Computed values

Formula	Symmetry	System	Functional	Result
NbW2Mo4	Fmmm	(110) surface, 6.4 Å film	GGA-PBEsol	DOS within ~0.2 eV of EF 0.982 states/eV per atom
MgIrP (0 1 0)	P2₁/c, No. 14	7.7 Å thin film	GGA-PBEsol	DOS within ~0.2 eV of EF 0.442 states/eV per atom
V₂WRh (1 1 0)	P4/mmm, No. 123	6.4 Å thin film	DFT-LDA	DOS within ~0.2 eV of EF 1.318 states/eV per atom
Ta₃W₂Mo₃ (0 1 0)	Immm, No. 71	6.7 Å thin film	r2SCAN meta-GGA	DOS within ~0.2 eV of EF 0.863 states/eV per atom
TbPo	Fm3̄m, No. 225	-	r2SCAN meta-GGA	DOS within ~0.2 eV of EF 3.271 states/eV per atom; average Fermi velocity 1.151 10⁵ m/s; DOS spin polarization near EF -82.62 %; largest local spin magnetic moment μ_spin 5.586 μ_B
HfZrAg2	P4mm	-	rev-vdW-DF2	DOS within ~0.2 eV of EF 0.556 states/eV per atom; average Fermi velocity 4.667 10⁵ m/s
Ta4WC5	-	(100) film, about 14 Å thick ({211} on the underlying cubic axes), with Nb for the outermost Ta	mBEEF	DOS within ~0.2 eV of EF 0.432 states/eV per atom
Mg4ScSe5	I4/mmm	-	MGGAC	DOS within ~0.2 eV of EF 0.228 states/eV per atom
SrCrNiP₂	I4̄m2, No. 119	-	DFT-LDA	DOS within ~0.2 eV of EF 0.610 states/eV per atom
Nb2Ti3C5	C2/m	(100) surface, 8.9 Å film	r2SCAN meta-GGA	DOS within ~0.2 eV of EF 0.321 states/eV per atom
TiCoNi₂Si₂ (0 0 1)	P2₁/m, No. 11	13.9 Å thin film	DFT-LDA	DOS within ~0.2 eV of EF 0.701 states/eV per atom
Ir₃Zn (112̄0)	P6̄m2, No. 187	5.4 Å thin film	MVS	DOS within ~0.2 eV of EF 0.896 states/eV per atom